| compound | symmetry | system | theory | remark | electron work function [eV] |
|---|---|---|---|---|---|
| Ga3RuSr2 | P63/mmc | (10-10) facet, 14.9 Å film | r2SCAN+rVV10 | - | 2.33 |
| Ag3AuBa3 | C2/m | (0 0 1) facet, 15.9 Å film | GGA-PBEsol | - | 2.56 |
| AuNi | P4/nmm | (0 0 1) facet, 6.9 Å film | optPBE-vdW | - | 5.22 |
| IrNb | - | (101) slab, about 9 Å thick, with V for the outermost Nb | PBEsol+SOC | - | 4.73 |
| Sc2Sb | P4/nmm | (1 0 1) facet, 7.3 Å film | r²SCAN | - | 2.48 |
| Sn2Pd3Mg2 | R3m | (11-20) facet, 4.5 Å film | HSE | - | 4.11 |
| LaYCu2Si2 | P-3m1 | (11-20) surface, 6.2 Å film | HSE12s+SOC | doubtful: the cells may differ in a second way, such as a distortion that only some of them made, so their differences needn't come from the stated change | 3.84 |
| VO | R-3m | (11-20) facet, 9.2 Å film | r²SCAN | doubtful | 3.44 |
| Rh3Pt | I4/mmm | (100) surface, 5.7 Å film | vdW-DF-C09 | - | 5.17 |
| ZnRh2Ge | P4/mmm | (1 1 0) facet, 6.4 Å film | r²SCAN | - | 4.67 |
| Pd2Nb | Immm | (0 1 0) facet, 9.8 Å film | TASK | - | 3.83 |
| Co2Ge | - | (100) slab, about 7 Å thick, with Pt for the outermost Co | r²SCAN | doubtful | 4.73 |
| AlZnNi4Hf2 | P-3m1 | (10-10) facet, 10.5 Å film | r2SCAN+rVV10 | - | 3.91 |
| Mg3Y3Pt2Al | P-62m | (10-10) surface, 19.3 Å film | mBEEF | - | 3.27 |
| Al6Cu5Ni | Cmmm | (0 1 0) facet, 6.2 Å film | HSE12s | - | 4.67 |
| Ga3Ni2Ca2 | C2/m | (1 0 0) facet, 13.4 Å film | r²SCAN | - | 3.19 |
| SnRuCe | C2/m | (0 0 1) facet, 4.8 Å film | r²SCAN | - | 3.68 |
| ZnCuScMg | F-43m | (1 1 0) facet, 4.5 Å film | r²SCAN | - | 3.88 |
| Mo6Nb | R-3m | (0001) facet, 19.1 Å film | DFT-LDA | - | 4.34 |
| WSi2C3 | Imm2 | (0 1 0) facet, 9.6 Å film | HSE | - | 5.39 |
| NiSe | - | (0001) film, about 8 Å thick | r²SCAN | - | 4.81 |
| Bi3Sb2Te2 | C2/m | (1 0 0) facet, 21.6 Å film | r²SCAN | - | 3.79 |
| PtRh2 | Pnma | (1 0 0) facet, 10.8 Å film | vdW-DF3-opt1 | - | 5.01 |
| Cu2UP2 | P-3m1 | (11-20) facet, 3.8 Å film | GGA-PBEsol | - | 3.89 |
| Ti2CSb | R-3m | (11-20) facet, 4.8 Å film | HSE | - | 4.11 |
| ZrHf3SeTe7 | Cm | 2D sheet, 1 layer | r2SCAN+rVV10 | - | 4.85 |
| CrW3V4 | P4/mmm | (1 1 0) facet, 6.4 Å film | r2SCAN+rVV10 | - | 4.97 |
| NbIr2Cu | I4/mmm | (100) surface, 7.9 Å film | r²SCAN | - | 4.60 |
| Nb2Ta8Zr | - | (001) slab, about 7 Å thick (on the ordered crystal's own axes), with Hf for the outermost Ta | r²SCAN | - | 3.61 |
| AgBaSi | P213 | (0 0 1) facet, 6.8 Å film | r²SCAN | - | 3.41 |
| ordered SrMg0.5Zn0.5 | - | (110) slab, about 8 Å thick, with Tl for the outermost Mg | HSE | - | 2.96 |
| RuLa2Ca | C2/m | (1 0 0) facet, 18.8 Å film | r²SCAN | - | 2.69 |